First-principles data

4H-SiC, defect pair of vanadium on the Si site and interstitial C, 4H polytype, charge +2, spin 1/2, on the quasi-cubic site of Si, about Cs symmetry, nucleus: Si with 4 C at 1.87 to 1.90 Å, 4.09 Å from the atom with the most spin, mean of 2 alike
functional: PBEsol on HSE06 geometries
remark: the isotropic part lacks core polarization
isotropic ²⁹Si hyperfine coupling a: -12.2 MHz
axial ²⁹Si hyperfine coupling b (A∥ = a + 2b): -2.36 MHz